First-principles data

Q: What does r2SCAN+SOC give for Au2In7Sn [P1] (remark: doubtful: it includes the strain energy of another functional's geometry)?
A: The mixing enthalpy with respect to Ccce AuSn4 and Ccce AuIn4 is -8.449 meV per atom.